B3 calcium sulfide; HSE; calculated least direct gap: 4.76 eV [expt.: CaS (NaCl structure, Fm-3m): smallest direct gap = 5.34 eV (2 K, at X)]
NaSnSbTe3 (space group P3m1); HSE; calculated least direct gap: 0.81 eV; density: 5.60 g/cm³; energy above competing phases: 7 meV/atom
CaWN₃ (calcium tungsten nitride) (space group C2/m); HSE; calculated least direct gap: 1.47 eV
Ag2SiTe2S (space group Cmc21); HSE; calculated least direct gap: 1.63 eV; calculated band gap with spin-orbit coupling: 1.23 eV